Hf4AlP (space group No. 97) by r²SCAN → imaginary part of the interband dielectric function at 3 eV 15, imaginary part of the interband dielectric function at 5 eV 8.6
SrAgIn3 (space group No. 63) by r²SCAN → imaginary part of the interband dielectric function at 3 eV 13, imaginary part of the interband dielectric function at 5 eV 3.3
SrScIn (space group No. 129) by r²SCAN → imaginary part of the interband dielectric function at 3 eV 8.5, imaginary part of the interband dielectric function at 5 eV 5.7
Ca3Y2ScTe6 (space group No. 12) by r²SCAN+rVV10 → imaginary part of the interband dielectric function at 0.5 eV 2.1, imaginary part of the interband dielectric function at 0.75 eV 1.2, imaginary part of the interband dielectric function at 1 eV 7.2, imaginary part of the interband dielectric function at 1.25 eV 4.0, imaginary part of the interband dielectric function at 1.5 eV 2.5, imaginary part of the interband dielectric function at 2 eV 1.7
MnPt5Sn (space group No. 123) by r²SCAN → imaginary part of the interband dielectric function at 0.5 eV 38, imaginary part of the interband dielectric function at 0.75 eV 37, imaginary part of the interband dielectric function at 1 eV 35, imaginary part of the interband dielectric function at 1.25 eV 34, imaginary part of the interband dielectric function at 1.5 eV 38, imaginary part of the interband dielectric function at 2 eV 29
LiSc3Ru2 (space group No. 123) by r²SCAN → imaginary part of the interband dielectric function at 3 eV 11, imaginary part of the interband dielectric function at 5 eV 8.7
LaCo2As2 (space group No. 139) by r²SCAN → imaginary part of the interband dielectric function at 0.5 eV 33, imaginary part of the interband dielectric function at 0.75 eV 33, imaginary part of the interband dielectric function at 1 eV 24, imaginary part of the interband dielectric function at 1.25 eV 18, imaginary part of the interband dielectric function at 1.5 eV 16, imaginary part of the interband dielectric function at 2 eV 13
Zr4Zn2In5 (space group No. 10) by r²SCAN → imaginary part of the interband dielectric function at 0.5 eV 47, imaginary part of the interband dielectric function at 0.75 eV 34, imaginary part of the interband dielectric function at 1 eV 32, imaginary part of the interband dielectric function at 1.25 eV 29, imaginary part of the interband dielectric function at 1.5 eV 28, imaginary part of the interband dielectric function at 2 eV 22
Pd2AuSb (space group No. 225) by r²SCAN → imaginary part of the interband dielectric function at 0.5 eV 38, imaginary part of the interband dielectric function at 0.75 eV 27, imaginary part of the interband dielectric function at 1 eV 18, imaginary part of the interband dielectric function at 1.25 eV 17, imaginary part of the interband dielectric function at 1.5 eV 11, imaginary part of the interband dielectric function at 2 eV 17
La5Se6 (space group No. 12) by r²SCAN+rVV10 → imaginary part of the interband dielectric function at 0.5 eV 7.2, imaginary part of the interband dielectric function at 0.75 eV 13, imaginary part of the interband dielectric function at 1 eV 4.1, imaginary part of the interband dielectric function at 1.25 eV 1.9, imaginary part of the interband dielectric function at 1.5 eV 1.3, imaginary part of the interband dielectric function at 2 eV 1.7
HfTi5N5 (space group C2/m) by r²SCAN → imaginary part of the interband dielectric function at 0.5 eV 78, imaginary part of the interband dielectric function at 0.75 eV 41, imaginary part of the interband dielectric function at 1 eV 36, imaginary part of the interband dielectric function at 1.25 eV 39, imaginary part of the interband dielectric function at 1.5 eV 32, imaginary part of the interband dielectric function at 2 eV 17
La2Rh4Ge3Bi (space group No. 115) by r²SCAN → imaginary part of the interband dielectric function at 3 eV 11, imaginary part of the interband dielectric function at 5 eV 9.6
Sc2Ru5AlSi2 (space group No. 127) by r²SCAN → imaginary part of the interband dielectric function at 0.5 eV 51, imaginary part of the interband dielectric function at 0.75 eV 20, imaginary part of the interband dielectric function at 1 eV 19, imaginary part of the interband dielectric function at 1.25 eV 15, imaginary part of the interband dielectric function at 1.5 eV 12, imaginary part of the interband dielectric function at 2 eV 15
CaLa2Te3 (space group No. 164) by r²SCAN+rVV10 → imaginary part of the interband dielectric function at 3 eV 1.7, imaginary part of the interband dielectric function at 5 eV 8.5
La4CSe2S (space group No. 10) by r²SCAN+rVV10 → imaginary part of the interband dielectric function at 0.5 eV 38, imaginary part of the interband dielectric function at 0.75 eV 13, imaginary part of the interband dielectric function at 1 eV 8.9, imaginary part of the interband dielectric function at 1.25 eV 4.9, imaginary part of the interband dielectric function at 1.5 eV 4.3, imaginary part of the interband dielectric function at 2 eV 3.8
La6SnSb (space group No. 123) by r²SCAN → imaginary part of the interband dielectric function at 0.5 eV 62, imaginary part of the interband dielectric function at 0.75 eV 57, imaginary part of the interband dielectric function at 1 eV 49, imaginary part of the interband dielectric function at 1.25 eV 30, imaginary part of the interband dielectric function at 1.5 eV 18, imaginary part of the interband dielectric function at 2 eV 16